Simulation summary

Compound & Symmetry & Method & Result \\
\hline
KSrCuBr5 & C2/c & r²SCAN+U+rVV10 & absolute value of eQV_zz/h at the strontium nucleus 34.4 MHz; highest pure quadrupole resonance frequency of strontium 5.63 MHz; EFG tensor eigenvalue Vzz for Cu -15.6 ×10²¹ V/m²; (Vxx − Vyy)/Vzz at the Cu site 0.02; absolute value of eQV_zz/h at the copper nucleus 83.0 MHz; highest pure quadrupole resonance frequency of copper 41.5 MHz \\
monoclinic KCoZrS3 & P2_1/m, #11 & DFT-r2SCAN & absolute value of eQV_zz/h at the cobalt nucleus 20.8 MHz; highest pure quadrupole resonance frequency of cobalt 4.42 MHz; EFG tensor eigenvalue Vzz for Zr 1.43 ×10²¹ V/m²; (Vxx − Vyy)/Vzz at the Zr site 0.72; absolute value of eQV_zz/h at the zirconium nucleus 6.07 MHz; highest pure quadrupole resonance frequency of zirconium 1.68 MHz \\
TiNb14Mo & Cmmm & DFT-r2SCAN & absolute value of eQV_zz/h at the molybdenum nucleus 0.616 MHz; highest pure quadrupole resonance frequency of molybdenum 0.184 MHz \\
triclinic C22H26Br2N2O2 & P-1, #2 & r²SCAN+rVV10 & absolute value of eQV_zz/h at the nitrogen nucleus 3.63 MHz; highest pure quadrupole resonance frequency of nitrogen 2.81 MHz; EFG tensor eigenvalue Vzz for Br 73.3 ×10²¹ V/m²; (Vxx − Vyy)/Vzz at the Br site 0.06; absolute value of eQV_zz/h at the bromine nucleus 547 MHz; highest pure quadrupole resonance frequency of bromine 274 MHz \\
monoclinic K2MgPa2Se6 & C2/m, #12 & r²SCAN+rVV10 & absolute value of eQV_zz/h at the magnesium nucleus 1.77 MHz; highest pure quadrupole resonance frequency of magnesium 0.529 MHz \\
rhombohedral NaAmS2 & R-3m, #166 & DFT-r2SCAN & absolute value of eQV_zz/h at the sulfur nucleus 1.54 MHz; highest pure quadrupole resonance frequency of sulfur 0.768 MHz \\
NaLiGa2Cl8 & I-4m2 & r²SCAN+rVV10 & absolute value of eQV_zz/h at the lithium nucleus 0.013 MHz; highest pure quadrupole resonance frequency of lithium 0.006 MHz \\
monoclinic Sc2Cr2C3 & C2/m, #12 & DFT-r2SCAN & absolute value of eQV_zz/h at the chromium nucleus 25.5 MHz; highest pure quadrupole resonance frequency of chromium 12.8 MHz \\
tetragonal Hf4ZrC4 & I4/m, #87 & DFT-r2SCAN & absolute value of eQV_zz/h at the zirconium nucleus 85.1 MHz; highest pure quadrupole resonance frequency of zirconium 25.5 MHz; EFG tensor eigenvalue Vzz for C -0.73 ×10²¹ V/m²; (Vxx − Vyy)/Vzz at the C site 0.72 \\
Hf3TiIn & Cmcm & DFT-r2SCAN & absolute value of eQV_zz/h at the indium nucleus 128 MHz; highest pure quadrupole resonance frequency of indium 20.8 MHz \\
orthorhombic SrNi2B2 & Cmcm, #63 & DFT-r2SCAN & absolute value of eQV_zz/h at the nickel nucleus 14.9 MHz; highest pure quadrupole resonance frequency of nickel 7.97 MHz; EFG tensor eigenvalue Vzz for B 1.83 ×10²¹ V/m²; (Vxx − Vyy)/Vzz at the B site 0.15; absolute value of eQV_zz/h at the boron nucleus 1.80 MHz; highest pure quadrupole resonance frequency of boron 0.903 MHz \\
GaBi & P4/nmm & r²SCAN+rVV10 & absolute value of eQV_zz/h at the bismuth nucleus 52.8 MHz; highest pure quadrupole resonance frequency of bismuth 8.80 MHz \\
orthorhombic NaBeScTe3 & Cmcm, #63 & r²SCAN+rVV10 & absolute value of eQV_zz/h at the beryllium nucleus 0.221 MHz; highest pure quadrupole resonance frequency of beryllium 0.122 MHz; EFG tensor eigenvalue Vzz for Sc 2.28 ×10²¹ V/m²; (Vxx − Vyy)/Vzz at the Sc site 0.38; absolute value of eQV_zz/h at the scandium nucleus 12.1 MHz; highest pure quadrupole resonance frequency of scandium 2.56 MHz \\
orthorhombic Sr2LaCu3O7 & Pmmm, #47 & DFT-r2SCAN & absolute value of eQV_zz/h at the lanthanum nucleus 84.2 MHz; highest pure quadrupole resonance frequency of lanthanum 18.0 MHz \\
MnCr2Se6 & C2/m & r²SCAN+rVV10 & absolute value of eQV_zz/h at the chromium nucleus 1.95 MHz; highest pure quadrupole resonance frequency of chromium 0.989 MHz \\
NaLiAg2Cl6 & C2/c & r²SCAN+rVV10 & absolute value of eQV_zz/h at the lithium nucleus 0.074 MHz; highest pure quadrupole resonance frequency of lithium 0.038 MHz; EFG tensor eigenvalue Vzz for Ag 10.3 ×10²¹ V/m²; (Vxx − Vyy)/Vzz at the Ag site 0.02 \\